Computed values

PET-OMat-S (machine-learned potential) predicts that purple plague (AuAl2) (Fm-3m) (+0.8% uniaxial strain along [001]) (remark: without LO-TO splitting) has a highest zone-center phonon of 235 cm⁻¹.
GFN1-xTB (tight binding) predicts that the hafnium titanium nitride HfTi5N6 (P2/m, monoclinic) (remark: without LO-TO splitting) has a highest zone-center phonon of 454 cm⁻¹.